First-principles data

1. triclinic C16H22Br6F2P2Sn [P-1]: HSE06+D3(BJ) electron effective mass 1.52 electron masses